r2SCAN meta-GGA run on FeNb2P (space group P21/m) finished: average volume per atom = 14.7 Å³/atom
r2SCAN+rVV10 run on Fr5H3Br2 (space group C2/m) finished: average volume per atom = 39.9 Å³/atom
r2SCAN meta-GGA run on Pt2NiY3 (space group P21/m) finished: average volume per atom = 21.5 Å³/atom
r2SCAN meta-GGA run on Ba5Au (space group Cm) finished: average volume per atom = 57.6 Å³/atom